Simulation summary

TlMnPuCl6 (P-31c) by r2SCAN+U -> sizes of spin moments (with spin-orbit coupling, Mn) 4.50 μB, sizes of spin moments (with spin-orbit coupling, Pu) 4.56 μB
TaNbCrMn (P4mm) by DFT-r2SCAN -> electrons per atom (filled shells, Ta 5d) 4.0, band centre from the Fermi level (filled shells, Ta 5d) -2.43 eV, electrons per atom (filled shells, Nb 4d) 4.3, band centre from the Fermi level (filled shells, Nb 4d) -2.37 eV, electrons per atom (filled shells, Cr 3d) 5.2, band centre from the Fermi level (filled shells, Cr 3d) -1.60 eV
Sr3NiScO6 (C2/c, no. 15) by r2SCAN+U -> electron density of states mass 5.5 m_e, effective density of conduction states at 300 K 3.2e+20 per cm³, distance to the next conduction band of its spin 0.00 eV, distance to the conduction bottom of the other spin 1.54 eV, hole mass 4.1 m_e, hole density of states mass 4.4 m_e
MnCuAu2 (Fm-3m, no. 225) by DFT-r2SCAN -> formation energy -0.19 eV per atom
RbPuRuO6 (Imma, no. 74) by r2SCAN+U -> nearest neighbours (Ru–O) 1.87 Å, nearest neighbours (Pu–O) 2.04 Å, nearest neighbours (Rb–O) 3.24 Å
La8Ge3SbTe4 (R-3m, no. 166) by r2SCAN+rVV10 -> volume 33.0 Å³ per atom
RbAcCuO3 (C2/m, no. 12) by r2SCAN+U -> sizes of spin moments (with spin-orbit coupling, Cu) 0.52 μB
RbRuF6 (R-3m, no. 166) by DFT-r2SCAN -> bulk over shear modulus 2.28, longitudinal sound speed 2.81 km/s, transverse sound speed 1.48 km/s, mean sound speed 1.65 km/s, Debye temperature 195 K, minimum lattice thermal conductivity 0.50 W/(m K)